RhTe2 (Pnma) by PBEsol -> formation energy -0.42 eV per atom
BeAl3 (Pm-3m) by PBEsol -> formation energy 0.16 eV per atom